Calculated properties

With LDA, we obtain for RhIn3 (P42/mnm) (pressure: 2 GPa) an electronic density of states near the Fermi level (within about 0.4 eV) of 0.332 states/eV per atom. With HSE06, we obtain for Ag7Ga3 (C2/m) an electronic density of states near the Fermi level (within about 0.2 eV) of 0.247 states/eV per atom. Calculations on PtTl2F6 (P-3m1) (uniaxial strain ∥ [1-100]: +3%) with r2SCAN yield a volume per atom of 16 Å³/atom. With HSE06+BSE, we obtain for Si2N2O (Cmc21) (strained +3.6% in shear between [100] and [001]) an Eb^exc of the direct-exciton ground state of 0.516 eV and an index of refraction n at a wavelength of 589 nm accounting for electron-hole attraction of 1.861. In the lab, unstrained Si2N2O (sinoite, Cmc21) shows a refractive index of 1.74 (at 589 nm, least principal value).